Calculated properties

Within PET-OMat-S (machine-learned potential), ScPd5Al4 [P4/mmm] is found to have a shear modulus (Hill average) of 45.90 GPa, a Young's modulus (Hill average) of 123.8 GPa, an elastic constant C11 of 164.3 GPa, an elastic constant C12 of 120.6 GPa, an elastic constant C13 of 119.7 GPa and an elastic constant C33 of 183.9 GPa.

Within MACE-MPA-0 (machine-learned potential), Pd5AuC2 [C2] is found to have a shear modulus (Hill average) of 29.41 GPa, a Young's modulus (Hill average) of 81.94 GPa, a Poisson's ratio (Hill average) of 0.393, a longitudinal speed of sound in a polycrystal of 3.844 km/s, a transverse speed of sound in a polycrystal of 1.614 km/s and an elastic Debye temperature of 226.3 K.